Compound & Space group & Method & Result \\
\hline
TaBiO5 & P4/n, No. 85 & r2SCAN & density ρ 8.088 g cm⁻³; mean nearest-neighbour distance 1.966 angstrom; unit-cell edge length a 7.041 angstrom; unit-cell parameter c 3.892 angstrom; average nearest-neighbor distance at the 4-coordinate Bi site 2.000 angstrom \\
SrGaAlTeSe3 & Aem2, No. 39 & r2SCAN & density ρ 4.506 g cm⁻³; mean nearest-neighbour distance 2.563 angstrom; unit-cell edge length a 6.357 angstrom; unit cell dimension b 11.19 angstrom; unit-cell parameter c 11.37 angstrom; average nearest-neighbor distance at the 4-coordinate Ga site 2.485 angstrom \\
ZnP2Te & R3m & r2SCAN+D3(BJ) & density ρ 4.913 g cm⁻³; mean nearest-neighbour distance 2.406 angstrom; unit-cell edge length a 3.819 angstrom; unit-cell parameter c 20.47 angstrom; average distance from the P site to its first coordination shell 2.400 angstrom \\
BaAl5 & P6/mmm, No. 191 & PBEsol & density ρ 3.383 g cm⁻³; mean nearest-neighbour distance 2.838 angstrom; unit-cell edge length a 4.564 angstrom; unit-cell parameter c 7.409 angstrom; average distance from the Al site to its first coordination shell 2.855 angstrom \\